We ran DFT (PBEsol) on a single Nb atom adsorbed at an A-type, square-microfaceted step of Pt(111) (remark: the adatom is metastable, as it's lower once it enters or rearranges the surface) and found that its nearest-neighbor Pt distance at the step foot is 2.48 Å, its Bader partial charge at the base of the step is 1.43 e and its magnitude of the Hirshfeld-partitioned spin moment at the step foot is 0.00 Bohr magnetons.